Task: estimate the DFT-PBE result for a Sn dopant on a Nb site in Li₂TaNbO₆ (lithium tantalum niobium oxide) (space group R3, no. 146) (1 out of 4).
Answer: lattice constant a 5.200 Å, lattice constant c 14.01 Å, mean distance from the doped site to its 6 nearest neighbours 2.078 Å and change in volume per atom 0.817 %

Task: estimate the DFT-HSE06 result for a 2D sheet of Ge3 Pb2 Se6 Sn1 (remark: doubtful).
Answer: ionization potential 5.09 eV

Task: estimate the DFT-r2SCAN result for Y4As2Se3 (space group P-6m2).
Answer: formation energy -1.69 eV/atom

Task: estimate the PBEsol+D3(BJ) result for a neutral Li interstitial in CdZn₅O₆ (cadmium zinc oxide) (space group P3m1, no. 156) (supercell size: 36 atoms).
Answer: theoretical gap between filled and empty levels 0.000 eV

Q: What does DFT-PBEsol give for As3 P1 Sn4 (space group Pm3̄m, no. 221)?
A: The density is 6.665 g/cm³, the mean distance to the nearest neighbour is 2.834 Å, the lattice constant a is 5.667 Å, the mean distance from P to its 6 nearest neighbours is 2.834 Å and the mean distance from As to its 6 nearest neighbours is 2.834 Å.

Task: estimate the DFT-PBEsol result for Y2Al2GeSi (space group Amm2).
Answer: density of states within about 0.2 eV of the Fermi level 0.277 states/eV per atom, shear modulus (Hill average) 64.34 GPa and Young's modulus (Hill average) 156.4 GPa

Q: What does vdW-DF-cx give for a (001) slab of HfZr₂N₃ (hafnium zirconium nitride) (space group Immm, no. 71) (4.8 Å slab) (remark: doubtful: it includes the strain energy of another functional's geometry)?
A: The surface energy is 3.19 J/m2.

Q: What does PET-MAD-S 1.6 (machine-learned potential) give for C1 N1 Nb1 Ta1 (space group Imm2, no. 44)?
A: The lowest optical phonon at the zone centre (negative if imaginary) is 126.4 cm⁻¹.

Task: estimate the WC result for Ge3 Pd4 Si1 (space group Pm, no. 6).
Answer: volume 15.8 Å³/atom

Task: estimate the PET-OMAD-S (machine-learned potential) result for intermetallic Li₃Ag(0001) surface (space group P6₃/mmc, no. 194) (7.0 Å slab).
Answer: surface energy 0.60 J/m2

Q: What does HSE06@PBE give for Zn substituting for Cd (next to 1 Se and 3 Te) in Cd2SeTe (space group R3m) (1 in 14)?
A: The theoretical widest gap near the Fermi level is 1.107 eV and the theoretical gap between filled and empty levels is 1.107 eV.

Task: estimate the DFT-r2SCAN result for an In dopant on a Si site (site 1 of 4) in W₃MoSi₈ (tungsten molybdenum silicide) (space group P2/m, no. 10) (12.5% In-doped).
Answer: density of states within about 0.4 eV of the Fermi level 0.235 states/eV per atom